First-principles data

Q: What does LDA give for V2WMoTe8 (No. 187)?
A: The average DOS within approximately ±0.4 eV of the Fermi level is 0.424 states/eV per atom, the spin polarization near the Fermi level is -13.94 % and the maximum site-projected spin moment is 0.704 μB.

Q: What does r2SCAN+rVV10 give for Hf2CN (C2/m) (R-3m order)?
A: The average DOS within approximately ±0.4 eV of the Fermi level is 0.216 states/eV per atom.

Task: estimate the r²SCAN result for Li2Pd3SO8 (R-3m).
Answer: average DOS within approximately ±0.4 eV of the Fermi level 0.372 states/eV per atom

Q: What does GGA-PBEsol give for MoRe2O9 (No. 123) (-1% biaxial strain in the (100) plane) (remark: doubtful)?
A: The average DOS within approximately ±0.4 eV of the Fermi level is 0.163 states/eV per atom and the strain energy is 6.202 meV atom⁻¹.

Q: What does LDA give for HfZrCN (No. 8) (+0.8% uniaxial strain along [100])?
A: The average DOS within approximately ±0.4 eV of the Fermi level is 0.233 states/eV per atom, the strain energy is 0.941 meV atom⁻¹ and the uniaxial stress σ (positive in tension) is 3.470 GPa.

Task: estimate the r2SCAN+rVV10 result for WMoNbO9 (No. 99).
Answer: average DOS within approximately ±0.4 eV of the Fermi level 0.321 states/eV per atom

Task: estimate the TPSS result for In (R-3m).
Answer: average DOS within approximately ±0.4 eV of the Fermi level 0.421 states/eV per atom

Task: estimate the r2SCAN+rVV10 result for AgGaS2 (Pmn21).
Answer: average DOS within approximately ±0.4 eV of the Fermi level 0.034 states/eV per atom

Task: estimate the rSCAN result for NbTi3O8 (No. 10) (remark: doubtful).
Answer: average DOS within approximately ±0.4 eV of the Fermi level 0.319 states/eV per atom

Q: What does GGA-PBEsol give for Pd3Co3GeSi2 (No. 174) (spins ferromagnetic)?
A: The average DOS within approximately ±0.4 eV of the Fermi level is 0.832 states/eV per atom, the spin polarization near the Fermi level is -45.02 % and the maximum site-projected spin moment is 0.645 μB.

Q: What does LDA give for CoNi3Si8 (Cmmm) (-0.5% biaxial strain in the (001) plane)?
A: The average DOS within approximately ±0.4 eV of the Fermi level is 0.194 states/eV per atom.

Q: What does GGA-PBEsol give for lithium nitridoferrate(III) (No. 72) (-1.2% uniaxial strain along [010])?
A: The average DOS within approximately ±0.4 eV of the Fermi level is 0.382 states/eV per atom, the spin polarization near the Fermi level is -28.76 %, the maximum site-projected spin moment is 0.531 μB, the strain energy is 1.164 meV atom⁻¹ and the uniaxial stress σ (positive in tension) is -2.971 GPa.

Q: What does r²SCAN give for WTi2ReS8 (No. 187) (remark: doubtful: the average over energy may be far from the value at the Fermi level itself, and can even change the other way)?
A: The average DOS within approximately ±0.4 eV of the Fermi level is 0.323 states/eV per atom and the spin polarization near the Fermi level is 34.45 %.

Task: estimate the r²SCAN result for spinel CoNi2S4 (+2.4% biaxial strain in the (001) plane).
Answer: average DOS within approximately ±0.4 eV of the Fermi level 0.530 states/eV per atom, strain energy 12.23 meV atom⁻¹ and direction-averaged in-plane stress σ_ip (positive for tension) 5.247 GPa

Task: estimate the LDA result for TaWSe4 (No. 164) (+0.8% uniaxial strain along [1-100]).
Answer: average DOS within approximately ±0.4 eV of the Fermi level 0.339 states/eV per atom

Q: What does r²SCAN give for Lu4CoSn8 (No. 25) (+0.5% biaxial strain in the (001) plane)?
A: The average DOS within approximately ±0.4 eV of the Fermi level is 0.468 states/eV per atom, the strain energy is 0.316 meV atom⁻¹ and the direction-averaged in-plane stress σ_ip (positive for tension) is 0.626 GPa.